[r²SCAN] cubic ZnV4S8 in F-43m: largest atomic moment = 1.38 μB, magnetisation = 0.30 T, lead of parallel spins over the best other order = 10 meV per magnetic atom
[r²SCAN] tetragonal Fe2Ge3 in P-4c2: largest atomic moment = 1.87 μB, magnetisation = 0.00 T